| compound | space group | case | method | remark | result |
|---|---|---|---|---|---|
| orthorhombic PtLaMg2 | No. 63 | (010)-oriented surface, t_film = 10.3 Å | rev-vdW-DF2 | doubtful: it includes the strain energy of another functional's geometry | surface energy 0.98 J m-2 |
| hexagonal Sn2Al3CoY3 | No. 189 | (10-10)-oriented surface, t_film = 12.4 Å | r²SCAN | - | electronic density of states near the Fermi level (within about 0.2 eV) 0.535 states/eV per atom |
| cubic Ir7W | No. 225 | - | OFR2 | - | electronic density of states near the Fermi level (within about 0.4 eV) 0.732 states/eV per atom |
| rhombohedral Zn2Cd2MgSe5 | No. 160 | neutral interstitial Se (Se_i), 40-atom supercell, elemental reference states | GGA-PBEsol | - | energy of formation 1.39 eV |
| trigonal MnS2O6F2 | No. 147 | free-standing 2D crystal, 2-layer stack | mTASK | - | max. atomic spin moment m_s 4.731 μ_B |
| Ta5Al3 | Fmmm | neutral Ta vacancy (11-fold site), 32-atom cell | r²SCAN | - | electronic density of states near the Fermi level (within about 0.4 eV) 0.500 states/eV per atom |
| orthorhombic Ga3Cu4AgY2 | No. 21 | Sn incorporated on the Ga sublattice (SnGa) (4-fold site), 1 out of 9 | HSE06 | doubtful: it includes the strain energy of another functional's geometry | substitutional energy -0.20 eV |
| CaNbB4 | P6/mmm | (11-20) surface, 4.6 Å film | HSE12s | - | computed energy gap 0.00 eV |
| orthorhombic Ni6PtCr | No. 69 | - | GGA-PBEsol | - | electronic density of states near the Fermi level (within about 0.4 eV) 1.545 states/eV per atom; spin polarisation near the Fermi level 26.69 %; max. atomic spin moment m_s 1.415 μ_B |
| BaZn2AlSn | I4mm | Ga substituting for Al, 1 in 5 | r2SCAN+SOC | - | electronic density of states near the Fermi level (within about 0.4 eV) 0.323 states/eV per atom |
| Au3CuIn2Sn6 | P-3m1 | (10-10) surface, 7.6 Å film | rev-vdW-DF2 | doubtful: it includes the strain energy of another functional's geometry | surface energy 0.54 J m-2 |
| orthorhombic Ga8As5Sb3 | No. 25 | neutral As vacancy (VAs) (site 3 of 4), 32-atom supercell, elemental reference states | r²SCAN | - | energy of formation 3.61 eV |
| tetragonal Zn4Pd2Y | No. 136 | (100)-oriented surface, t_film = 3.7 Å | LDA | doubtful | electronic density of states near the Fermi level (within about 0.2 eV) 0.629 states/eV per atom |
| rock-salt HfN | - | Cl incorporated on the N sublattice (ClN), 1 out of 27 | r²SCAN | - | cell length a 4.553 Å; average distance from the dopant site to its 6 nearest neighbors 2.517 Å; relative change in volume per atom 1.899 % |
| hexagonal Cu2Ni3La | No. 191 | neutral La vacancy (VLa), 36-atom supercell, elemental reference states | WC | doubtful: it includes the strain energy of another functional's geometry | energy of formation 4.88 eV |
| monoclinic RbSb | No. 14 | (010)-oriented surface, t_film = 10.7 Å | r²SCAN | - | surface energy 0.33 J m-2 |
| TlCrO2Cl2 | Pmm2 | sheet, 2 layers | r²SCAN | doubtful | IP 6.90 eV |
| GeSi2 | Fmmm | neutral Ge vacancy (next to 4 Si), 60-atom cell, Si-rich | HSE06 | doubtful: it includes the strain energy of another functional's geometry | energy of formation 4.28 eV |
| monoclinic TaZr2Se5Te | No. 8 | - | rev-vdW-DF2 | doubtful: it includes the strain energy of another functional's geometry | heat of formation -1.10 eV atom⁻¹ |
| Mn3Ga2Al | P2/m | - | GGA-PBEsol | - | magnetization M 1.17 μ_B/atom |
| Ti2NbAl5 | I4/mmm | (100) surface, 9.8 Å film | HISS | doubtful: it includes the strain energy of another functional's geometry | surface energy 1.91 J m-2 |
| orthorhombic Ba2PN3 | No. 63 | (110)-oriented surface, t_film = 16.4 Å | vdW-DF-cx | doubtful: it includes the strain energy of another functional's geometry | surface energy 0.98 J m-2 |
| tetragonal Al3Ga3Nb2 | No. 115 | neutral Ga-on-Al antisite defect (GaAl) (next to 4 Al, 4 Ga and 4 Nb), 32-atom simulation cell | B1WC | doubtful | computed largest E_g near the Fermi energy 0.284 eV; computed gap between the highest occupied and lowest unoccupied levels 0.284 eV |
| Zn2Cr3O8 | C2/m | (100) surface, 14.2 Å film | MACE-MPA-0 (machine-learned potential) | - | surface energy 0.52 J m-2 |
| Ba3Mn3Zn3Se8S | P1 | middle pair | r2SCAN+rVV10 | not the ground state | net μ_spin per cell 30 μ_B; max. atomic spin moment m_s 4.611 μ_B |
| trigonal W3VCN3 | No. 156 | (11-20)-oriented surface, t_film = 5.7 Å | HSE06 | - | electronic density of states near the Fermi level (within about 0.2 eV) 0.313 states/eV per atom |
| tetragonal Al8CoHf2 | No. 123 | neutral Al vacancy (VAl) (site 3 of 3), 33-atom simulation cell | HSE06 | - | electronic density of states near the Fermi level (within about 0.4 eV) 0.294 states/eV per atom |
| MnZn2WO6 | R3 | - | PBEsol+DMFT | not the ground state | largest lasting magnetic moment of any d shell in the paramagnetic regime 4.812 μ_B; highest instantaneous on-site magnetic moment of the d electrons 4.831 μ_B |
| monoclinic Pt4AlMg7 | No. 5 | intermediate pair configuration | HSE06 | - | electronic density of states near the Fermi level (within about 0.4 eV) 0.292 states/eV per atom |
| Ba6Pd2Zn | P-31m | (11-20) surface, 7.9 Å film | r²SCAN | - | electron work function 2.17 eV |
| monoclinic CuScSrTe3 | No. 11 | (010)-oriented surface, t_film = 4.2 Å | r2SCAN+rVV10 | - | IP 5.35 eV |
| Ti3Sn | Pm-3m | Au substituting for Sn, 1 in 8 | r²SCAN | - | cell length a 4.139 Å; average distance from the dopant site to its 12 nearest neighbors 2.904 Å; relative change in volume per atom -1.123 % |